At the r2SCAN meta-GGA level, vacancy-assisted Ir migration in TaN [P-6m2, hexagonal] (at a Ta lattice site with a paired Ta vacancy, rich limits bounded by the pure elements or by spontaneously forming vacancies, no competing compounds included) (remark: this method missed its lab check; may not be converged with the cell's size; diffusion in real samples may be far faster) shows an activation energy of diffusion with equilibrium vacancies (Ta-rich) of 5.71 eV and an activation energy of diffusion with equilibrium vacancies (N-rich) of 3.05 eV.